formula & functional & remark & Q ∥ [0001] (incl. any defect formation) [eV] & activation energy difference relative to bulk diffusion, along the easiest direction [eV] & difference between grain-boundary and bulk activation energies plus segregation energy (lowest-barrier direction) [eV] \\
\hline
Ga diffusion along the Σ7 (21-30)[0001] symmetric tilt grain boundary in hcp Ru & RPBE & the same calculation in r2SCAN missed its lab check; may depend on the cell's width & 2.27 & -2.09 & -2.90 \\